Calculated properties

r2SCAN+SOC predicts that mobile electrons in As₄Ca₃Cu₂Zn₂ [P-3m1, no. 164] (remark: The undoped crystal's own electrons and holes change the coefficient by 10 μV/K or more up to 10¹⁸ per cm³ at 300 K, up to 10¹⁹ at 600 K and up to 10²⁰ at 900 K, and the second set's often at heavier doping and lower temperature too. Those values, of which some even have their sign reversed, hang on the gap, and on giving electrons and holes the same relaxation time. r2SCAN usually makes a gap too narrow. HSE06 gives these bands a gap of 0.61 eV) has a highest power factor over relaxation time (300 K) of 13 ×10¹⁰ W/(m K² s), a highest power factor over relaxation time (600 K) of 43 ×10¹⁰ W/(m K² s) and a highest power factor over relaxation time (900 K) of 77 ×10¹⁰ W/(m K² s).
HSE06+SOC predicts that mobile electrons in Ga₂STe₃Zn [P1, no. 1] has a Seebeck coefficient at 300 K (doping 1e+18 per cm³) of -313 μV/K, a Seebeck coefficient at 300 K (doping 1e+19 per cm³) of -136 μV/K and a Seebeck coefficient at 300 K (doping 1e+20 per cm³) of -60 μV/K.